Relaxed structures from a DFT study of these cases:
- a Ga vacancy with added 2 H near the interface of pseudomorphic Al0.25Ga0.75N on GaN(0001)
- a Ga vacancy near the interface of pseudomorphic Al0.25Ga0.75N on GaN(0001)

They can include metastable forms and reference structures, such as a clean host or a free molecule. Learned potentials proposed many of the starting structures, and made any amorphous part.

A periodic cell (Al20Ga139H2N160, charge +1, net moment 2 μB), relaxed in HSE06:
321
Lattice="12.7344 0 0 0 11.0283 0 0 0 25.7721" pbc="T T T"
N 0.001 1.841 0.716
N 3.184 1.838 0.672
N 6.368 1.84 0.718
N 9.551 1.838 0.674
N 1.59 4.594 0.717
N 4.778 4.594 0.718
N 7.958 4.595 0.717
N 11.145 4.594 0.718
N 0.001 7.353 0.673
N 3.184 7.355 0.717
N 6.368 7.352 0.672
N 9.551 7.354 0.717
N 1.594 10.108 0.716
N 4.774 10.108 0.717
N 7.961 10.108 0.718
N 11.141 10.109 0.717
Ga 1.597 0.922 1.342
Ga 4.77 0.922 1.343
Ga 7.964 0.922 1.344
Ga 11.139 0.922 1.343
Ga 3.183 3.671 1.343
Ga 9.551 3.671 1.343
Ga 1.587 6.436 1.343
Ga 4.78 6.436 1.343
Ga 7.954 6.436 1.344
Ga 11.148 6.437 1.343
Ga 0.001 9.185 1.343
Ga 6.367 9.185 1.343
Ga 0.001 3.676 1.356
Ga 6.367 3.676 1.356
Ga 3.184 9.191 1.356
Ga 9.552 9.191 1.356
N 1.593 0.921 3.297
N 4.774 0.92 3.297
N 7.961 0.92 3.298
N 11.141 0.921 3.297
N 0 3.677 3.305
N 3.184 3.675 3.297
N 6.367 3.677 3.306
N 9.551 3.675 3.298
N 1.59 6.435 3.297
N 4.777 6.435 3.298
N 7.957 6.435 3.298
N 11.144 6.435 3.298
N 0 9.189 3.297
N 3.184 9.191 3.305
N 6.367 9.188 3.298
N 9.551 9.191 3.306
Ga 0 1.838 3.933
Ga 3.183 1.838 3.936
Ga 6.367 1.838 3.933
Ga 9.551 1.839 3.937
Ga 1.593 4.596 3.933
Ga 4.774 4.596 3.934
Ga 7.96 4.596 3.934
Ga 11.142 4.596 3.934
Ga 0 7.353 3.937
Ga 3.184 7.352 3.933
Ga 6.367 7.353 3.938
Ga 9.551 7.352 3.934
Ga 1.591 10.111 3.933
Ga 4.776 10.11 3.933
Ga 7.958 10.11 3.934
Ga 11.144 10.11 3.934
N 0 1.838 5.889
N 3.183 1.838 5.891
N 6.367 1.839 5.89
N 9.551 1.839 5.892
N 1.592 4.596 5.889
N 4.775 4.596 5.891
N 7.959 4.596 5.891
N 11.142 4.596 5.891
N 0 7.353 5.892
N 3.184 7.352 5.89
N 6.367 7.353 5.893
N 9.551 7.352 5.891
N 1.591 10.11 5.889
N 4.776 10.11 5.89
N 7.959 10.11 5.891
N 11.143 10.11 5.89
Ga 1.591 0.919 6.522
Ga 4.775 0.92 6.521
Ga 7.959 0.92 6.521
Ga 11.143 0.92 6.522
Ga 0 3.676 6.522
Ga 3.183 3.677 6.521
Ga 6.367 3.677 6.522
Ga 9.551 3.677 6.523
Ga 1.592 6.433 6.521
Ga 4.775 6.434 6.523
Ga 7.959 6.434 6.524
Ga 11.142 6.434 6.523
Ga 0 9.191 6.522
Ga 3.183 9.191 6.521
Ga 6.367 9.191 6.523
Ga 9.551 9.191 6.522
N 1.591 0.919 8.48
N 4.775 0.92 8.479
N 7.959 0.921 8.479
N 11.143 0.92 8.48
N -0.001 3.677 8.482
N 3.182 3.676 8.479
N 6.367 3.676 8.483
N 9.55 3.678 8.482
N 1.591 6.433 8.479
N 4.775 6.434 8.482
N 7.959 6.434 8.484
N 11.142 6.434 8.482
N 0 9.191 8.48
N 3.182 9.191 8.48
N 6.367 9.191 8.482
N 9.552 9.191 8.483
Ga 0 1.838 9.111
Ga 3.182 1.839 9.108
Ga 6.367 1.836 9.11
Ga 9.551 1.838 9.108
Ga 1.592 4.596 9.111
Ga 4.772 4.594 9.107
Ga 7.96 4.596 9.112
Ga 11.142 4.596 9.111
Ga 0 7.354 9.108
Ga 3.181 7.353 9.108
Ga 6.367 7.353 9.108
Ga 9.551 7.352 9.112
Ga 1.59 10.111 9.111
Ga 4.774 10.112 9.107
Ga 7.959 10.112 9.107
Ga 11.145 10.112 9.11
N 0.001 1.837 11.072
N 3.182 1.838 11.066
N 6.366 1.834 11.071
N 9.551 1.839 11.067
N 1.593 4.597 11.072
N 4.77 4.593 11.068
N 7.96 4.597 11.078
N 11.141 4.597 11.073
N 0 7.354 11.067
N 3.18 7.351 11.068
N 6.367 7.353 11.073
N 9.551 7.351 11.078
N 1.59 10.111 11.072
N 4.774 10.113 11.068
N 7.959 10.115 11.068
N 11.147 10.113 11.071
Ga 1.593 0.92 11.704
Ga 4.77 0.921 11.701
Ga 7.961 0.923 11.702
Ga 11.143 0.922 11.703
Ga 0.001 3.676 11.693
Ga 3.18 3.672 11.703
Ga 6.361 3.673 11.687
Ga 9.554 3.672 11.7
Ga 1.589 6.434 11.702
Ga 4.768 6.43 11.688
Ga 7.958 6.434 11.696
Ga 11.149 6.434 11.7
Ga 0.001 9.19 11.704
Ga 3.182 9.191 11.691
Ga 6.367 9.198 11.688
Ga 9.553 9.198 11.687
N 6.361 3.672 13.642
N 12.733 3.678 13.646
N 3.185 9.188 13.645
N 9.553 9.198 13.642
N 1.621 0.936 13.669
N 4.742 0.936 13.668
N 7.989 0.939 13.67
N 11.114 0.94 13.668
N 3.181 3.64 13.669
N 9.551 3.642 13.669
N 1.561 6.45 13.668
N 4.797 6.443 13.653
N 7.931 6.45 13.689
N 11.174 6.452 13.669
N 0.002 9.157 13.67
N 6.37 9.166 13.654
Ga 7.954 4.585 14.247
Al 6.357 7.358 14.194
Ga 9.559 7.363 14.247
Ga 0.002 1.841 14.28
Al 3.181 1.837 14.267
Ga 6.363 1.833 14.276
Al 9.553 1.836 14.265
Ga 1.589 4.595 14.28
Ga 4.771 4.591 14.275
Ga 11.145 4.595 14.277
Al 0.004 7.355 14.265
Ga 3.181 7.353 14.275
Ga 1.595 10.11 14.281
Ga 4.772 10.11 14.275
Ga 7.962 10.113 14.275
Ga 11.149 10.115 14.277
N 6.167 7.467 16.09
N 3.181 1.836 16.166
N 9.554 1.835 16.166
N 0.004 1.879 16.241
N 6.359 1.854 16.239
N 7.912 4.467 16.218
N 1.559 4.58 16.241
N 4.8 4.568 16.242
N 11.17 4.581 16.243
N 0.005 7.357 16.165
N 3.178 7.384 16.239
N 9.64 7.457 16.217
N 1.628 10.092 16.242
N 4.743 10.092 16.239
N 7.997 10.098 16.242
N 11.129 10.107 16.239
H 7.875 5.422 16.564
H 8.795 7.012 16.564
Ga 1.598 0.921 16.846
Ga 4.756 0.92 16.847
Ga 7.968 0.931 16.849
Ga 11.149 0.931 16.846
Al 0.004 3.675 16.843
Ga 3.169 3.66 16.848
Ga 1.581 6.434 16.847
Ga 0.009 9.187 16.848
Al 3.184 9.188 16.843
Al 6.321 3.631 16.854
Ga 9.581 3.645 16.857
Ga 4.738 6.4 16.871
Ga 11.188 6.426 16.857
Ga 6.377 9.237 16.871
Al 9.573 9.252 16.854
N 6.36 3.669 18.738
N 12.733 3.679 18.735
N 3.185 9.188 18.735
N 9.556 9.2 18.738
N 1.624 0.938 18.803
N 4.739 0.938 18.804
N 7.992 0.938 18.806
N 11.114 0.94 18.803
N 3.183 3.639 18.805
N 9.556 3.634 18.805
N 4.801 6.447 18.81
N 1.56 6.45 18.803
N 11.183 6.452 18.804
N 0.002 9.153 18.804
N 6.368 9.162 18.81
N 7.932 6.449 19.045
Ga 0.004 1.848 19.415
Al 3.18 1.838 19.414
Ga 6.362 1.833 19.421
Al 9.556 1.829 19.416
Ga 7.952 4.53 19.433
Ga 1.584 4.59 19.416
Ga 4.776 4.584 19.427
Ga 11.155 4.589 19.422
Al 0.01 7.356 19.416
Ga 3.171 7.363 19.419
Al 6.313 7.384 19.432
Ga 9.605 7.391 19.433
Ga 1.6 10.108 19.414
Ga 4.758 10.113 19.42
Ga 7.971 10.111 19.427
Ga 11.15 10.115 19.419
N 3.184 1.838 21.3
N 9.552 1.838 21.301
N 0.002 7.353 21.3
N 6.362 7.356 21.31
N 0.001 1.876 21.369
N 6.367 1.873 21.372
N 1.56 4.577 21.369
N 4.808 4.575 21.374
N 7.927 4.569 21.38
N 11.175 4.577 21.372
N 3.184 7.389 21.37
N 9.558 7.394 21.38
N 1.626 10.091 21.368
N 4.744 10.091 21.371
N 7.993 10.092 21.375
N 11.113 10.092 21.37
Ga 1.6 0.923 21.979
Ga 4.765 0.924 21.983
Ga 7.968 0.926 21.985
Ga 11.139 0.925 21.982
Al 0.003 3.675 21.981
Ga 3.18 3.665 21.982
Al 6.362 3.671 21.988
Ga 9.558 3.662 21.988
Ga 1.584 6.436 21.982
Ga 4.776 6.433 21.988
Ga 7.953 6.437 21.983
Ga 11.159 6.435 21.988
Ga 0.003 9.182 21.981
Al 3.183 9.19 21.982
Ga 6.367 9.19 21.989
Al 9.555 9.198 21.988
N 1.627 0.939 23.931
N 4.741 0.939 23.933
N 7.994 0.94 23.934
N 11.109 0.939 23.933
N 3.184 3.636 23.933
N 9.552 3.636 23.935
N 0 3.676 23.87
N 6.367 3.675 23.874
N 1.558 6.453 23.933
N 4.81 6.452 23.935
N 7.926 6.453 23.931
N 11.178 6.453 23.935
N 0.001 9.151 23.932
N 3.184 9.19 23.87
N 6.368 9.152 23.935
N 9.552 9.191 23.874
Ga 0.001 1.844 24.54
Al 3.183 1.838 24.549
Ga 6.367 1.842 24.543
Ga 1.587 4.593 24.54
Ga 4.779 4.591 24.543
Ga 7.955 4.592 24.542
Ga 11.149 4.592 24.543
Al 0.002 7.353 24.55
Ga 3.183 7.358 24.541
Al 6.368 7.352 24.55
Ga 9.552 7.358 24.542
Ga 1.597 10.107 24.539
Ga 4.77 10.107 24.542
Ga 7.965 10.108 24.543
Ga 11.141 10.108 24.541
Al 9.552 1.837 24.551

A periodic cell (Al20Ga139H2N160, net moment 1 μB), relaxed in HSE06:
321
Lattice="12.7344 0 0 0 11.0283 0 0 0 25.7721" pbc="T T T"
N 3.182 1.839 0.669
N 6.365 1.841 0.714
N 9.549 1.839 0.67
N 12.732 1.841 0.713
N 1.588 4.595 0.713
N 4.775 4.595 0.713
N 7.955 4.595 0.712
N 11.143 4.595 0.715
N 3.182 7.355 0.713
N 6.366 7.353 0.667
N 9.549 7.355 0.712
N 12.732 7.353 0.67
N 1.592 10.109 0.713
N 4.771 10.109 0.713
N 7.959 10.109 0.713
N 11.139 10.109 0.714
Ga 1.595 0.922 1.337
Ga 4.768 0.922 1.337
Ga 7.962 0.922 1.338
Ga 11.136 0.923 1.338
Ga 3.181 3.671 1.337
Ga 6.365 3.677 1.35
Ga 9.548 3.671 1.338
Ga 1.585 6.437 1.337
Ga 4.778 6.437 1.336
Ga 7.952 6.437 1.337
Ga 11.145 6.437 1.338
Ga 3.182 9.191 1.35
Ga 6.365 9.185 1.337
Ga 12.733 9.185 1.338
Ga 12.733 3.677 1.351
Ga 9.549 9.191 1.35
N 1.592 0.92 3.293
N 4.772 0.92 3.293
N 7.96 0.92 3.294
N 11.14 0.92 3.294
N 3.182 3.674 3.293
N 6.366 3.676 3.301
N 9.549 3.674 3.294
N 12.733 3.676 3.302
N 1.589 6.434 3.294
N 4.776 6.434 3.293
N 7.956 6.434 3.293
N 11.143 6.435 3.294
N -0.001 9.188 3.294
N 3.182 9.19 3.301
N 6.366 9.188 3.293
N 9.55 9.19 3.302
Ga -0.001 1.837 3.932
Ga 3.183 1.838 3.935
Ga 6.366 1.837 3.931
Ga 9.55 1.838 3.935
Ga 1.592 4.596 3.932
Ga 4.773 4.596 3.931
Ga 7.959 4.596 3.931
Ga 11.141 4.596 3.932
Ga -0.001 7.352 3.935
Ga 3.183 7.351 3.931
Ga 6.366 7.352 3.934
Ga 9.55 7.351 3.931
Ga 1.59 10.11 3.932
Ga 4.775 10.11 3.931
Ga 7.957 10.11 3.931
Ga 11.143 10.11 3.932
N 0 1.837 5.887
N 3.183 1.838 5.888
N 6.367 1.837 5.887
N 9.551 1.838 5.889
N 1.592 4.595 5.887
N 4.775 4.595 5.886
N 7.959 4.595 5.887
N 11.142 4.595 5.888
N 0 7.352 5.889
N 3.184 7.352 5.886
N 6.367 7.352 5.888
N 9.551 7.352 5.887
N 1.592 10.109 5.887
N 4.776 10.109 5.886
N 7.959 10.109 5.886
N 11.143 10.109 5.887
Ga 1.591 0.918 6.524
Ga 4.775 0.918 6.524
Ga 7.958 0.918 6.523
Ga 11.143 0.919 6.524
Ga 0 3.676 6.524
Ga 3.183 3.676 6.524
Ga 6.367 3.676 6.524
Ga 9.55 3.676 6.524
Ga 1.593 6.433 6.524
Ga 4.775 6.433 6.524
Ga 7.959 6.433 6.524
Ga 11.142 6.433 6.524
Ga 0 9.19 6.524
Ga 3.184 9.19 6.524
Ga 6.367 9.19 6.523
Ga 9.55 9.19 6.524
N 1.592 0.918 8.479
N 4.775 0.917 8.478
N 7.959 0.918 8.477
N 11.143 0.919 8.478
N 0.001 3.676 8.481
N 3.184 3.675 8.478
N 6.367 3.675 8.481
N 9.551 3.676 8.479
N 1.593 6.432 8.479
N 4.776 6.432 8.477
N 7.96 6.432 8.478
N 11.143 6.433 8.479
N 0.002 9.19 8.479
N 3.184 9.189 8.481
N 6.367 9.189 8.477
N 9.552 9.19 8.481
Ga 0.001 1.836 9.116
Ga 3.185 1.837 9.114
Ga 6.367 1.835 9.115
Ga 9.551 1.837 9.112
Ga 1.594 4.595 9.117
Ga 4.774 4.596 9.116
Ga 7.96 4.595 9.116
Ga 11.142 4.595 9.115
Ga 3.186 7.35 9.118
Ga 0.002 7.352 9.113
Ga 6.367 7.351 9.114
Ga 9.551 7.35 9.116
Ga 1.593 10.109 9.117
Ga 4.778 10.108 9.118
Ga 7.957 10.109 9.115
Ga 11.145 10.11 9.115
N 0.002 1.835 11.073
N 3.185 1.836 11.068
N 6.367 1.831 11.071
N 9.551 1.836 11.066
N 1.595 4.596 11.073
N 4.772 4.596 11.07
N 7.961 4.595 11.074
N 11.142 4.595 11.071
N 3.187 7.348 11.073
N 9.552 7.35 11.074
N 0.004 7.352 11.067
N 6.369 7.351 11.064
N 1.593 10.109 11.074
N 4.78 10.107 11.073
N 7.957 10.11 11.07
N 11.149 10.111 11.071
Ga 1.596 0.918 11.712
Ga 4.773 0.915 11.713
Ga 7.96 0.918 11.71
Ga 11.142 0.921 11.709
Ga 0.002 3.676 11.699
Ga 3.185 3.673 11.712
Ga 6.362 3.672 11.693
Ga 9.552 3.672 11.705
Ga 1.595 6.434 11.713
Ga 4.782 6.434 11.718
Ga 7.954 6.435 11.712
Ga 11.149 6.434 11.706
Ga 0.003 9.188 11.71
Ga 3.188 9.187 11.704
Ga 6.369 9.183 11.718
Ga 9.552 9.195 11.693
N -0.001 3.677 13.648
N 6.361 3.669 13.64
N 9.555 9.198 13.64
N 1.622 0.935 13.672
N 4.743 0.93 13.672
N 7.989 0.937 13.671
N 11.114 0.939 13.67
N 3.182 3.639 13.672
N 9.552 3.639 13.668
N 4.813 6.445 13.671
N 7.937 6.446 13.674
N 1.566 6.45 13.672
N 11.178 6.451 13.668
N 0.003 9.156 13.672
N 3.188 9.186 13.65
N 6.375 9.151 13.671
Ga 0.002 1.841 14.286
Al 3.184 1.836 14.275
Ga 6.362 1.833 14.283
Al 9.55 1.836 14.271
Ga 1.591 4.595 14.287
Ga 4.775 4.595 14.29
Ga 7.951 4.59 14.252
Ga 11.143 4.595 14.281
Ga 3.196 7.349 14.299
Al 6.376 7.346 14.333
Al 0.006 7.352 14.272
Ga 9.552 7.359 14.252
Ga 1.6 10.105 14.289
Ga 4.782 10.098 14.299
Ga 7.958 10.106 14.289
Ga 11.146 10.112 14.282
N 3.178 1.841 16.171
N 9.548 1.84 16.17
N 0.001 1.88 16.244
N 6.355 1.856 16.242
N 7.906 4.471 16.214
N 1.553 4.58 16.245
N 4.795 4.572 16.247
N 11.166 4.581 16.244
N 6.342 7.365 16.176
N 12.731 7.354 16.17
N 9.634 7.459 16.213
N 1.623 10.093 16.247
N 7.991 10.1 16.246
N 11.126 10.11 16.242
N 3.174 7.381 16.251
N 4.742 10.096 16.251
H 7.797 5.441 16.514
H 8.739 7.068 16.514
Ga 1.599 0.923 16.846
Ga 4.756 0.909 16.846
Ga 7.956 0.921 16.847
Ga 11.14 0.934 16.845
Al 6.317 3.639 16.848
Al 0 3.679 16.843
Ga 3.175 3.672 16.847
Ga 1.589 6.44 16.846
Ga 4.828 6.454 16.837
Ga 6.374 9.131 16.837
Ga 0.006 9.185 16.846
Al 3.189 9.183 16.84
Al 9.561 9.249 16.847
Ga 9.564 3.658 16.853
Ga 11.168 6.43 16.853
N 6.356 3.67 18.737
N 12.727 3.68 18.737
N 3.178 9.191 18.738
N 9.552 9.203 18.737
N 1.619 0.94 18.806
N 4.734 0.941 18.807
N 7.988 0.941 18.808
N 11.11 0.942 18.805
N 3.176 3.64 18.808
N 9.551 3.635 18.806
N 4.793 6.45 18.811
N 1.552 6.451 18.807
N 11.178 6.453 18.806
N 6.361 9.166 18.811
N 12.732 9.155 18.807
N 7.93 6.449 19.051
Ga -0.001 1.849 19.411
Al 3.178 1.841 19.409
Ga 6.357 1.836 19.413
Al 9.55 1.831 19.411
Ga 7.945 4.537 19.421
Ga 1.581 4.594 19.41
Ga 4.771 4.597 19.411
Ga 11.148 4.592 19.416
Al 0.005 7.356 19.41
Ga 3.175 7.36 19.405
Al 6.314 7.382 19.405
Ga 9.594 7.391 19.421
Ga 1.598 10.108 19.409
Ga 4.761 10.111 19.406
Ga 7.956 10.108 19.411
Ga 11.142 10.115 19.413
N 3.179 1.84 21.3
N 9.549 1.839 21.3
N 6.357 7.357 21.303
N 12.731 7.354 21.3
N 6.363 1.875 21.371
N 12.731 1.878 21.369
N 1.555 4.578 21.37
N 4.803 4.576 21.371
N 7.923 4.569 21.378
N 11.171 4.578 21.371
N 3.178 7.391 21.369
N 9.555 7.396 21.378
N 1.62 10.092 21.369
N 4.738 10.093 21.369
N 7.99 10.093 21.371
N 11.109 10.094 21.37
Ga 1.596 0.924 21.973
Ga 4.761 0.923 21.974
Ga 7.963 0.925 21.974
Ga 11.134 0.926 21.975
Ga 3.178 3.668 21.973
Al 6.357 3.673 21.979
Ga 9.552 3.665 21.98
Al 12.733 3.677 21.976
Ga 1.582 6.439 21.973
Ga 4.774 6.437 21.973
Ga 7.945 6.441 21.968
Ga 11.153 6.438 21.98
Al 3.18 9.191 21.973
Ga 6.362 9.189 21.974
Al 9.549 9.199 21.979
Ga 12.733 9.184 21.974
N 1.623 0.94 23.93
N 4.738 0.94 23.93
N 7.991 0.941 23.93
N 11.106 0.94 23.931
N 3.18 3.638 23.93
N 9.549 3.637 23.933
N 6.363 3.676 23.87
N 12.731 3.677 23.868
N 1.554 6.454 23.93
N 4.806 6.454 23.93
N 7.922 6.454 23.925
N 11.175 6.454 23.933
N 3.18 9.191 23.867
N 6.364 9.153 23.93
N 9.548 9.193 23.87
N 12.732 9.152 23.93
Al 3.18 1.839 24.542
Ga 6.364 1.843 24.534
Al 9.548 1.838 24.544
Ga 12.732 1.844 24.533
Ga 1.585 4.594 24.533
Ga 4.776 4.594 24.533
Ga 7.951 4.594 24.532
Ga 11.145 4.593 24.536
Ga 3.18 7.359 24.532
Al 6.364 7.353 24.54
Ga 9.547 7.358 24.532
Al 12.733 7.354 24.543
Ga 1.594 10.108 24.532
Ga 4.767 10.108 24.532
Ga 7.96 10.108 24.534
Ga 11.137 10.108 24.534

A periodic cell (Al20Ga139H2N160, charge -1), relaxed in HSE06:
321
Lattice="12.7344 0 0 0 11.0283 0 0 0 25.7721" pbc="T T T"
N 0 1.84 0.715
N 3.183 1.838 0.669
N 6.366 1.839 0.714
N 9.55 1.837 0.671
N 1.589 4.594 0.714
N 4.776 4.594 0.714
N 7.956 4.594 0.708
N 11.145 4.593 0.715
N 0 7.353 0.671
N 3.183 7.355 0.713
N 6.367 7.352 0.664
N 9.55 7.354 0.709
N 1.593 10.108 0.714
N 4.772 10.108 0.713
N 7.96 10.108 0.714
N 11.141 10.108 0.715
Ga 1.596 0.922 1.333
Ga 4.77 0.921 1.332
Ga 7.963 0.921 1.333
Ga 11.137 0.922 1.334
Ga -0.001 3.676 1.347
Ga 3.183 3.671 1.333
Ga 6.367 3.677 1.342
Ga 9.549 3.671 1.33
Ga 1.587 6.436 1.333
Ga 4.781 6.436 1.329
Ga 7.954 6.436 1.327
Ga 11.145 6.437 1.33
Ga 0 9.185 1.333
Ga 3.183 9.19 1.345
Ga 6.367 9.183 1.329
Ga 9.55 9.188 1.343
N 1.592 0.92 3.293
N 4.772 0.92 3.292
N 7.96 0.92 3.292
N 11.14 0.92 3.293
N -0.001 3.676 3.302
N 3.182 3.674 3.292
N 6.366 3.676 3.298
N 9.55 3.674 3.291
N 1.589 6.434 3.293
N 4.776 6.435 3.29
N 7.956 6.434 3.289
N 11.143 6.435 3.291
N -0.001 9.188 3.293
N 3.182 9.19 3.3
N 6.366 9.188 3.29
N 9.55 9.19 3.299
Ga -0.001 1.837 3.929
Ga 3.183 1.838 3.931
Ga 6.366 1.838 3.926
Ga 9.55 1.839 3.93
Ga 1.592 4.596 3.928
Ga 4.774 4.596 3.926
Ga 7.959 4.596 3.925
Ga 11.14 4.596 3.927
Ga 3.183 7.351 3.927
Ga 6.367 7.352 3.928
Ga 9.549 7.351 3.926
Ga 12.733 7.352 3.931
Ga 1.59 10.11 3.928
Ga 4.776 10.11 3.926
Ga 7.957 10.109 3.926
Ga 11.142 10.11 3.928
N -0.001 1.838 5.886
N 3.182 1.838 5.886
N 6.366 1.838 5.883
N 9.55 1.839 5.886
N 1.59 4.596 5.885
N 4.773 4.595 5.883
N 7.958 4.596 5.883
N 11.141 4.596 5.885
N 3.182 7.352 5.883
N 6.366 7.352 5.884
N 9.55 7.352 5.883
N 12.733 7.353 5.887
N 1.59 10.11 5.885
N 4.774 10.11 5.883
N 7.958 10.11 5.883
N 11.142 10.11 5.885
Ga 1.59 0.919 6.524
Ga 4.774 0.919 6.521
Ga 7.957 0.919 6.521
Ga 11.141 0.919 6.523
Ga 3.182 3.677 6.522
Ga 6.366 3.676 6.521
Ga 9.549 3.677 6.522
Ga 12.733 3.677 6.523
Ga 1.591 6.433 6.522
Ga 4.773 6.433 6.52
Ga 7.958 6.433 6.521
Ga 11.141 6.434 6.523
Ga -0.001 9.191 6.523
Ga 3.182 9.191 6.521
Ga 6.366 9.191 6.52
Ga 9.55 9.19 6.521
N 1.589 0.919 8.478
N 4.773 0.92 8.475
N 7.957 0.92 8.474
N 11.141 0.92 8.477
N 3.18 3.676 8.475
N 6.365 3.676 8.476
N 9.549 3.677 8.476
N 12.732 3.677 8.48
N 1.59 6.433 8.476
N 4.772 6.433 8.473
N 7.958 6.433 8.474
N 11.141 6.434 8.477
N -0.001 9.191 8.477
N 3.181 9.191 8.477
N 6.365 9.192 8.473
N 9.55 9.191 8.477
Ga 3.182 1.838 9.116
Ga 6.365 1.837 9.116
Ga 9.548 1.839 9.115
Ga 12.733 1.838 9.119
Ga 1.591 4.597 9.119
Ga 4.772 4.596 9.114
Ga 7.957 4.597 9.117
Ga 11.139 4.597 9.118
Ga -0.001 7.353 9.116
Ga 3.182 7.352 9.116
Ga 6.365 7.353 9.112
Ga 9.548 7.352 9.117
Ga 1.59 10.11 9.12
Ga 4.774 10.11 9.116
Ga 7.956 10.111 9.114
Ga 11.143 10.111 9.117
N 3.181 1.838 11.066
N 6.364 1.833 11.069
N 9.549 1.839 11.065
N 12.733 1.837 11.073
N 1.591 4.598 11.072
N 4.769 4.594 11.064
N 7.957 4.597 11.069
N 11.138 4.598 11.072
N 3.18 7.351 11.067
N 6.364 7.353 11.058
N 9.549 7.352 11.07
N 12.733 7.353 11.067
N 1.589 10.111 11.073
N 4.774 10.111 11.066
N 7.957 10.114 11.064
N 11.146 10.113 11.071
Ga 1.593 0.92 11.717
Ga 4.77 0.917 11.717
Ga 7.958 0.92 11.715
Ga 11.138 0.923 11.715
Ga 3.182 3.674 11.716
Ga 6.36 3.675 11.699
Ga 9.547 3.675 11.714
Ga 12.732 3.678 11.705
Ga 1.59 6.437 11.718
Ga 4.775 6.433 11.712
Ga 7.95 6.438 11.713
Ga 11.142 6.436 11.714
Ga -0.001 9.189 11.717
Ga 3.185 9.188 11.708
Ga 6.366 9.19 11.712
Ga 9.548 9.195 11.699
N 6.36 3.673 13.64
N 12.729 3.679 13.65
N 3.185 9.188 13.65
N 9.551 9.197 13.641
N 1.619 0.936 13.674
N 4.74 0.934 13.671
N 7.987 0.94 13.671
N 11.11 0.941 13.672
N 3.177 3.64 13.671
N 9.545 3.644 13.671
N 4.798 6.442 13.652
N 1.559 6.452 13.673
N 7.925 6.452 13.666
N 11.168 6.454 13.671
N -0.001 9.157 13.674
N 6.371 9.165 13.652
Al 3.182 1.838 14.282
Ga 6.36 1.838 14.292
Al 9.546 1.841 14.281
Ga 12.733 1.842 14.294
Ga 1.588 4.598 14.295
Ga 4.773 4.599 14.296
Ga 7.944 4.604 14.272
Ga 11.137 4.598 14.294
Ga 3.194 7.349 14.308
Al -0.001 7.353 14.281
Al 6.355 7.359 14.314
Ga 9.536 7.358 14.272
Ga 1.598 10.105 14.297
Ga 4.782 10.1 14.307
Ga 7.954 10.107 14.296
Ga 11.14 10.112 14.292
N 6.283 7.4 16.123
N 3.176 1.845 16.175
N 9.549 1.838 16.174
N -0.001 1.879 16.248
N 6.355 1.86 16.245
N 7.91 4.47 16.218
N 1.552 4.58 16.248
N 4.795 4.572 16.246
N 11.165 4.581 16.249
N 12.728 7.354 16.174
N 9.634 7.455 16.218
N 1.622 10.094 16.25
N 7.991 10.1 16.246
N 11.124 10.108 16.246
N 3.163 7.381 16.254
N 4.737 10.106 16.253
H 7.827 5.419 16.596
H 8.769 7.055 16.595
Ga 4.836 6.46 16.844
Ga 6.374 9.122 16.844
Al 3.192 9.183 16.845
Ga 1.599 0.924 16.853
Ga 4.758 0.913 16.856
Ga 7.956 0.919 16.856
Ga 11.137 0.932 16.856
Al 6.323 3.645 16.863
Ga 3.178 3.676 16.854
Ga 9.56 3.657 16.873
Al 12.732 3.68 16.852
Ga 1.586 6.442 16.856
Ga 11.163 6.432 16.874
Ga 0.003 9.183 16.855
Al 9.557 9.241 16.863
N 6.363 3.668 18.745
N 12.732 3.677 18.743
N 3.183 9.189 18.741
N 9.557 9.196 18.745
N 1.623 0.938 18.811
N 4.74 0.938 18.815
N 7.991 0.937 18.813
N 11.111 0.938 18.813
N 3.18 3.639 18.813
N 9.555 3.63 18.816
N 4.807 6.449 18.813
N 1.558 6.452 18.815
N 11.184 6.452 18.817
N 0.002 9.153 18.812
N 6.369 9.154 18.812
N 7.945 6.44 18.913
Ga -0.001 1.847 19.413
Al 3.185 1.839 19.412
Ga 6.367 1.846 19.416
Al 9.548 1.837 19.416
Ga 1.585 4.594 19.413
Ga 4.787 4.599 19.409
Ga 7.953 4.632 19.401
Ga 11.143 4.594 19.417
Al 6.412 7.326 19.379
Ga 9.515 7.336 19.401
Al 0 7.352 19.416
Ga 3.196 7.355 19.406
Ga 1.603 10.103 19.411
Ga 4.779 10.097 19.406
Ga 7.961 10.096 19.41
Ga 11.135 10.102 19.418
N 3.182 1.839 21.305
N 9.553 1.833 21.308
N 0.004 7.353 21.308
N 6.353 7.36 21.308
N 0.001 1.877 21.375
N 6.365 1.87 21.378
N 1.558 4.576 21.375
N 4.807 4.574 21.375
N 7.927 4.554 21.391
N 11.175 4.576 21.378
N 3.18 7.389 21.373
N 9.57 7.399 21.391
N 1.624 10.091 21.373
N 4.74 10.092 21.372
N 7.993 10.09 21.376
N 11.115 10.094 21.378
Ga 7.951 6.437 21.927
Ga 1.599 0.923 21.971
Ga 4.767 0.92 21.97
Ga 7.966 0.919 21.971
Ga 11.136 0.923 21.974
Al -0.001 3.678 21.974
Ga 3.185 3.669 21.97
Al 6.369 3.673 21.975
Ga 9.546 3.666 21.973
Ga 1.587 6.439 21.97
Ga 4.786 6.441 21.965
Ga 11.148 6.441 21.974
Ga 0.001 9.181 21.973
Al 3.185 9.188 21.97
Ga 6.365 9.176 21.965
Al 9.553 9.188 21.975
N 1.625 0.938 23.933
N 4.739 0.938 23.933
N 7.993 0.94 23.934
N 11.109 0.939 23.935
N 3.181 3.636 23.933
N 9.554 3.634 23.938
N 0.001 3.675 23.871
N 6.362 3.673 23.874
N 1.557 6.452 23.933
N 4.807 6.451 23.933
N 7.924 6.453 23.918
N 11.18 6.451 23.938
N 0 9.15 23.934
N 3.183 9.19 23.869
N 6.367 9.153 23.933
N 9.552 9.195 23.875
Ga 0 1.843 24.53
Al 3.183 1.838 24.538
Ga 6.366 1.842 24.528
Al 9.55 1.838 24.54
Ga 1.587 4.593 24.529
Ga 4.778 4.593 24.527
Ga 7.954 4.597 24.517
Ga 11.146 4.592 24.529
Al 6.37 7.35 24.527
Al 0 7.351 24.54
Ga 3.185 7.356 24.527
Ga 9.546 7.354 24.517
Ga 1.597 10.106 24.528
Ga 4.772 10.106 24.526
Ga 7.962 10.107 24.528
Ga 11.138 10.107 24.53
